Computed values

crystal	symmetry	system	method	remark	result
CaIn2PbI6	R3, #146	-	DFT-r2SCAN	-	mean electronic dielectric constant ε∞ 4.739; long-wavelength index of refraction (isotropic average) 2.177
ZnSnO3	Pnma	-	DFT-r2SCAN	-	mean electronic dielectric constant ε∞ 4.474; long-wavelength index of refraction (isotropic average) 2.115
B2PAs	I-42d, #122	under uniaxial strain of -4.5% in the [110] direction, other dimensions fixed	DFT-PBEsol	doubtful	mean electronic dielectric constant ε∞ 9.700; long-wavelength index of refraction (isotropic average) 3.115
BaCa2SeO6	R-3, #148	+2% equibiaxial strain in (0001)	HLE16	-	mean electronic dielectric constant ε∞ 3.309; long-wavelength index of refraction (isotropic average) 1.819; signed birefringence (nε − nω) 0.005
NaLa2TaO6	R3, #146	-	DFT-PBEsol	-	mean electronic dielectric constant ε∞ 4.455; long-wavelength index of refraction (isotropic average) 2.111; signed birefringence (nε − nω) -0.060
Sc2AsPSe8	C2, #5	-	r²SCAN+D3(BJ)	doubtful	mean electronic dielectric constant ε∞ 10.25; long-wavelength index of refraction (isotropic average) 3.202
Ca3Zn3Bi2SbH3	R3, #146	-	DFT-PBEsol	doubtful	mean electronic dielectric constant ε∞ 14.36; long-wavelength index of refraction (isotropic average) 3.790
RaSnCl6	R-3, #148	-	DFT-PBEsol	-	mean electronic dielectric constant ε∞ 3.760; long-wavelength index of refraction (isotropic average) 1.939; signed birefringence (nε − nω) 0.099
Ba2La2O2S3	C2/m, #12	-	r²SCAN+D3(BJ)-ATM	-	mean electronic dielectric constant ε∞ 4.582; long-wavelength index of refraction (isotropic average) 2.141
CdV2O6	C2/m, #12	using the ZnV2O6 cell parameters	PBEsol+U+D3(BJ)-ATM	-	mean electronic dielectric constant ε∞ 4.791; long-wavelength index of refraction (isotropic average) 2.189
MgCdZn2S4	I-42m, #121	under uniaxial strain of -1.5% in the [110] direction	r²SCAN+D3(BJ)	-	mean electronic dielectric constant ε∞ 4.980; long-wavelength index of refraction (isotropic average) 2.232
Rb2NbSeCl5	I4mm	at 6 GPa	HLE16	-	mean electronic dielectric constant ε∞ 3.783; long-wavelength index of refraction (isotropic average) 1.945
CsAuSe3	C2/c, #15	shear strain of +3.6% between the [001] and [010] directions	DFT-PBEsol	doubtful	mean electronic dielectric constant ε∞ 8.650; long-wavelength index of refraction (isotropic average) 2.941
LaBiO2S	P2_1/m, #11	-	DFT-PBEsol	-	mean electronic dielectric constant ε∞ 6.738; long-wavelength index of refraction (isotropic average) 2.596
NaCa2PO	P4/mmm, #123	-	DFT-PBEsol	doubtful	mean electronic dielectric constant ε∞ 7.495; long-wavelength index of refraction (isotropic average) 2.738
Na3SH	Pm-3m, #221	-	DFT-PBEsol	-	mean electronic dielectric constant ε∞ 3.887; long-wavelength index of refraction (isotropic average) 1.971; signed birefringence (nε − nω) 0.000